Calculated properties

## ScInAl2O6 (space group R3), +2% biaxial strain in the (11-20) plane
MACE-MPA-0 (machine-learned potential) results
energy relative to the unstrained cell: 7.330 meV/atom
mean in-plane stress, positive in tension: 5.532 GPa

## WTaSiN (space group Pmm2)
r2SCAN+rVV10 results
density of states within about 0.2 eV of the Fermi level: 0.347 states/eV per atom
mean Fermi velocity: 4.839 10⁵ m/s

## Ga₂NP (space group P3m1)
PET-MAD-S 1.6 (machine-learned potential) results
volume: 15.6 Å³ per atom

## PbS, sheet
LDA results
lowest optical phonon at the zone centre (negative if imaginary): 39.27 cm⁻¹

## Cu2Se (space group F-43m)
r²SCAN results
calculated band gap: 0.00 eV
experiment: Cu2Se (cubic, Fm-3m): band gap 1.4 eV (indirect)

## HfZr3O8 (space group Pmm2), +1.2% uniaxial strain along [001]
PET-OMAD-S+D3(BJ) (machine-learned potential) results
volume: 10.9 Å³ per atom

## cubic Li₃Bi (space group Fm-3m)
PBE results
remark: without LO-TO splitting
top optical phonon: 317 cm⁻¹

## Bi2O2Se (space group I4/mmm), +4.5% uniaxial strain along [001], other dimensions held
HSE06@PBE results
calculated smallest direct gap: 2.201 eV

## Ba₂S₃ (space group I4₁md), +3% [001] uniaxial strain
vdW-DF-cx results
mean electron mass: 0.58 electron masses

## HfZr2Nb2O10 (space group R-3m)
MACE-MPA-0 (machine-learned potential) results
elastic constant C44: 151.6 GPa

## Al₂AsSb (space group P3m1), +2% [0001] uniaxial strain
PET-OMat-S+D3(BJ) (machine-learned potential) results
volume: 26.2 Å³ per atom

## CdMn₃Te₄ (space group R3m), (0001)-plane biaxial strain: +2.4%
SevenNet-0 (machine-learned potential) results
energy relative to the unstrained cell: 6.079 meV/atom
mean in-plane stress, positive in tension: 1.282 GPa

## La2Co3 (space group Cmce), +1.6% uniaxial strain along [001]
PBEsol results
calculated band gap: 0.00 eV

## PbTi₂SnO₆ (space group P4mm), (110)-plane biaxial strain: -1.5%
r²SCAN results
remark: doubtful
mean electron mass: 1.01 electron masses

## LiNO₃ (space group R-3c), +1% [11-20] uniaxial strain
PBEsol+D3(BJ) results
energy relative to the unstrained cell: 0.300 meV/atom
uniaxial stress, positive in tension: 1.008 GPa

## InGaZnO₄ (space group R3m), -2.4% [0001] uniaxial strain
PET-OMAD-S+D3(BJ) (machine-learned potential) results
volume: 11.4 Å³ per atom